formula	case	functional	remark	result
Ti-O scission intermediate (TiO2 model cluster: Ti(OH)3-OTi(OH)3, etchant: HBr, solvent: water)	3 further explicit waters, etchant at 1 mol/L, its parts already together, a path on which the metal first binds the new group; at this point: with the bond whole and a new group other than water on the metal	B3LYP-D4/C-PCM	-	Ti–O_LG distance (LG: leaving group) 2.047 Å; d(Ti–Br) of the new bond 2.596 Å; bond angle between the newly attached and departing groups 152 degrees
elementary step RuO(OH)* → RuO* + OH* on the (100) surface of RuAl	-	non-spin-polarized r2SCAN+rVV10//rev-vdW-DF2	the same calculation in rev-vdW-DF2 missed its lab check; these minima needn't be the lowest	forward reaction barrier relative to the local minimum directly before the TS 0.209 eV; intrinsic reverse barrier from the local minimum adjoining the transition state on the product side 0.341 eV